Computed values

r2SCAN meta-GGA predicts that an In atom (neighbours O at 2.04, 2.11, 2.23 and 2.25 Å; H at 1.89 Å; nearest metal In at 3.08 Å; 1.89 Å from the defect) at interstitial H (charge -1; as H on metal; nearest metals In at 1.9 Å, In at 2.0 Å, In at 2.9 Å, Zn at 3.1 Å and Zn at 3.4 Å) in amorphous In-Zn-O with In:Zn = 5:1 (remark: not checked against measurements; a learned potential made the glass; usually not the lowest form at this charge; without the cell's charged background, about 0.2 eV higher per unit of positive charge; with the core hole its sign may differ) has an initial-state In 1s binding energy relative to the average for indium in the defect-free film of 0.33 eV and an initial-state In 1s core-level binding energy shift relative to the same atom in the defect-free structure of -0.14 eV.
r2SCAN meta-GGA gives an In atom (bonded to 6 O; 3.13 Å from the defect) at interstitial H (charge -1; as a hydroxyl; nearest metals Zn at 2.4 Å, Zn at 2.6 Å, Ga at 2.7 Å, In at 2.7 Å and In at 3.0 Å) in amorphous In-Ga-Zn oxide (In:Ga:Zn = 3:2:1) (remark: not checked against measurements; a learned potential made the glass; metals trap two of the electrons, and in HSE06 such forms are almost never as stable as charge +1; includes a lasting rearrangement of the glass; without the cell's charged background, about 0.2 eV higher per unit of positive charge; with the core hole its sign may differ) an initial-state In 1s binding energy relative to the average for indium in the defect-free film of 0.31 eV and an initial-state In 1s core-level binding energy shift relative to the same atom in the defect-free structure of 0.13 eV.
r2SCAN meta-GGA gives an In atom (bonded to 5 O; 3.89 Å from the defect) at interstitial H (charge -1; as H on metal; nearest metals In at 1.9 Å, In at 2.0 Å, Zn at 2.9 Å, In at 3.1 Å and In at 3.1 Å) in amorphous In-Zn-O with In:Zn = 2:1 (remark: not checked against measurements; a learned potential made the glass; usually not the lowest form at this charge; without the cell's charged background, about 0.2 eV higher per unit of positive charge; with the core hole its sign may differ) an initial-state In 1s binding energy relative to the average for indium in the defect-free film of -0.54 eV and an initial-state In 1s core-level binding energy shift relative to the same atom in the defect-free structure of 0.02 eV.
r2SCAN meta-GGA gives an In atom (bonded to 6 O; to 5 O without the defect; 3.40 Å from the defect) at an O vacancy holding one H (charge -1; as H on metal; the missing O was bonded to 3 Ga; nearest metals Ga at 2.0 Å, Ga at 2.0 Å, Ga at 2.6 Å, In at 3.2 Å and Ga at 3.3 Å) in amorphous In-Ga-O with In:Ga = 1:2 (remark: not checked against measurements; a learned potential made the glass; metals trap two of the electrons, and in HSE06 such forms are almost never as stable as charge +1; without the cell's charged background, about 0.2 eV higher per unit of positive charge; with the core hole its sign may differ) an initial-state In 1s binding energy relative to the average for indium in the defect-free film of -0.48 eV and an initial-state In 1s core-level binding energy shift relative to the same atom in the defect-free structure of -0.15 eV.